Calculated properties

PBEsol run on Al segregated at the Σ9 (221)[11̄0] symmetric tilt grain boundary in fcc Rh, area per solute atom of 0.87 nm² (remark: the same calculation in r2SCAN missed its lab check) finished: minimum segregation energy over all sites, relative to a substitutional site in bulk Rh (negative if bound) = -0.08 eV
r2SCAN run on Si at the coincidence interface of Rh(111) with Si-terminated 3C-SiC(111), solute on an Rh site 1.0 Å from the interface, one per 0.75 nm², 4:3 cell match, 30° rotation, SiC strain 0.7% and 0.7% (remark: not checked against measurements; an idealized interface, with no sites tried inside the SiC) finished: energy change on moving the solute from a substitutional site in bulk Rh to the segregation site = -0.12 eV
r2SCAN run on interfacial Cl in the Rh(111)/Ti-TiN(111) coincidence interface (Ti-terminated TiN), solute on an Rh site 1.0 Å from the interface, one per 1.00 nm², 16:13 cell match, 13.9° rotation, TiN strain -0.4% and -0.4% (remark: not checked against measurements; an idealized interface, with no sites tried inside the TiN) finished: energy change on moving the solute from a substitutional site in bulk Rh to the segregation site = -0.61 eV
r2SCAN run on Cl at the coincidence interface of Rh(111) with β-Si3N4(0001), substituting for Rh 0.5 Å from the interface plane, one solute atom per 1.56 nm², matched at 25:3 surface cells, rotated by 30°, Si3N4 strained by 2% and 2% (remark: not checked against measurements; an idealized interface, with no sites tried inside the Si3N4) finished: energy change on moving the solute from a substitutional site in bulk Rh to the segregation site = -1.40 eV